First-principles data

tetragonal GaAgSr2 in P4/mmm, #123 by DFT (PBEsol) → bulk modulus 33 GPa
tetragonal CuNi2Co in P4/mmm, #123 by SevenNet-0 (machine-learned potential) → bulk modulus 181 GPa
rhombohedral HfZnO3 in R3c, #161 by DFT (PBEsol) → bulk modulus 180 GPa
orthorhombic CuV3 in Cmmm, #65 by PET-OMat-S (machine-learned potential) → bulk modulus 162 GPa
NbTiCN in P2/m by DFT (PBEsol) → bulk modulus 305 GPa
monoclinic Cd3MgCa2Sb4 in Cm, #8 by PET-OMAD-S (machine-learned potential) → bulk modulus 43 GPa
hexagonal SnInNi6 in P-6m2, #187 by DFT (PBEsol) → bulk modulus 184 GPa
ZrTi3Ag4 in P4mm by DFT (PBEsol) → bulk modulus 129 GPa
cubic CuPd2Mg in Fm-3m, #225 by DFT (PBEsol) → bulk modulus 142 GPa
tetragonal ZrHfN2O in I4mm, #107 by PET-OMat-S+D3(BJ) (machine-learned potential) → bulk modulus 158 GPa
tetragonal SnSiS4 in I-4, #82 by DFT (r2SCAN) → bulk modulus 22 GPa
tetragonal ZrCo2Ge2 in I4/mmm, #139 by PET-OMat-S (machine-learned potential) → bulk modulus 157 GPa